First-principles data

Crystal, Symmetry, System, Functional, Mean nearest-neighbour distance [angstrom], Film thickness t from the outermost nuclear positions [angstrom], Shortest interatomic distance d_min [angstrom]
Cu5Si, P-62m, "(10-10) slab, slab thickness = 7.6 Å", DFT-r2SCAN, 2.419, 6.178, 2.375